Within r2SCAN meta-GGA, Ta$_{2}$VMn (space group P4/mmm) is found to have a plasma frequency of 5.16 eV, a rms Fermi velocity of 3.77 ×10⁵ m/s, a resistivity times mean free path of 8.08 ×10⁻¹⁶ Ω m², a lowest plasma frequency of 5.14 eV, a highest plasma frequency of 5.21 eV and a resistivity times mean free path along best axis of 7.89 ×10⁻¹⁶ Ω m². ordered Hf$_{0.75}$Ti$_{0.25}$P (space group P3m1) was studied in r2SCAN meta-GGA, where its plasma frequency equals 2.99 eV, its rms Fermi velocity equals 4.36 ×10⁵ m/s, its resistivity times mean free path equals 26.4 ×10⁻¹⁶ Ω m², its lowest plasma frequency equals 2.12 eV, its highest plasma frequency equals 3.34 eV and its resistivity times mean free path along best axis equals 21.8 ×10⁻¹⁶ Ω m². Hf$_{5}$Co$_{2}$Ir (space group I4/mcm) was studied in r2SCAN meta-GGA, where its plasma frequency equals 2.43 eV, its rms Fermi velocity equals 2.37 ×10⁵ m/s, its resistivity times mean free path equals 20.9 ×10⁻¹⁶ Ω m², its lowest plasma frequency equals 2.39 eV, its highest plasma frequency equals 2.53 eV and its resistivity times mean free path along best axis equals 20.1 ×10⁻¹⁶ Ω m². YZr$_{4}$N$_{4}$ (space group I4/m) was studied in r2SCAN meta-GGA, where its plasma frequency equals 4.07 eV, its rms Fermi velocity equals 5.23 ×10⁵ m/s, its resistivity times mean free path equals 16.9 ×10⁻¹⁶ Ω m², its lowest plasma frequency equals 3.63 eV, its highest plasma frequency equals 4.84 eV and its resistivity times mean free path along best axis equals 13.9 ×10⁻¹⁶ Ω m².